Simulation summary

DFT-r2SCAN predicts that the (110) AlPr2Ge6 surface (C2/m, no. 12) (2 Ge termination above Ge) has a work function of 4.07 eV.

DFT-r2SCAN predicts that the (031) ordered Ge0.3125Si0.6875 surface (P1, no. 1) (Ge5Si11 termination above Ge5Si11, from the bulk band edges) has an ionization energy of 4.98 eV.

DFT-r2SCAN gives a dilute Ga solute in Pd2Si (P-62m) (remark: it replaces Si; with a chemical potential of -1.28 eV for the replaced atom) a heat of solution from its element of -1.31 eV.

r²SCAN+rVV10 predicts that the (102) chalcopyrite GaAgSe2 surface (Se termination above Ag2Ga2Se2) has an outer atoms move out from slab middle (Se) of 0.42 Å.

r²SCAN+rVV10 with HSE06 band edges predicts that Mo vacancy in WMoSe4 (P-3m1) (remark: further charges may be stable) has a unpaired electrons (charge -1) of 3 and a unpaired electrons (charge -4) of 0.00.

r²SCAN with HSE06 band edges predicts that a cobalt atom occupying a magnesium lattice site (Co_Mg) in In2MgS4 (Fd-3m, no. 227) has an emission width at 300 K (electron capture at charge +1) of 0.34 eV.

DFT-r2SCAN gives a hafnium–silicon defect pair (Hf_Al–Si_Al) in alpha-Al2O3 a transition level above valence band (+2/0) of 4.67 eV and a transition level above valence band (0/-2) of 6.64 eV.

DFT-HSE06 predicts that antisite nitrogen on the aluminum sublattice (N_Al) in Al11O15N (P1, no. 1) (Wyckoff position 1a (0.52, 0.24, 0.86)) (remark: further charges may be stable) has a transition level above valence band (-1/-2) of 3.34 eV, a transition level below conduction band (-1/-2) of 2.62 eV, a transition level above valence band (-2/-3) of 4.36 eV, a transition level below conduction band (-2/-3) of 1.59 eV, a transition level above valence band (-3/-4) of 5.45 eV and a transition level below conduction band (-3/-4) of 0.50 eV.

DFT-r2SCAN predicts that a dilute solid solution of gallium in NiCo3Si8 (Pm-3m, no. 221) (remark: it replaces Si; with a chemical potential of -0.3 eV for the replaced atom) has a heat of solution from its element of 0.33 eV.

r²SCAN with HSE06 band edges gives the oxygen self-interstitial (O_i) in V2O11Se2 (C2/c, no. 15) (remark: further charges may be stable) a unpaired electrons (charge +2) of 2, a unpaired electrons (charge +1) of 1 and a unpaired electrons (charge 0) of 2.

DFT-HSE06 gives a vacancy–hydrogen defect pair (V_Se–H_i) in zincblende ZnSe a binding energy (positive if they attract) (Fermi level at the valence band's top) of -0.65 eV, a binding energy (positive if they attract) (Fermi level at mid-gap) of 1.76 eV, a binding energy (positive if they attract) (Fermi level at the conduction band's bottom) of 1.54 eV and a binding energy (positive if they attract) (between neutral defects) of 1.97 eV.

DFT-r2SCAN gives the (001) In2Ir surface (Fddd, no. 70) (a half layer of In termination above In) a tensile surface stress averaged over directions of 0.6 N/m.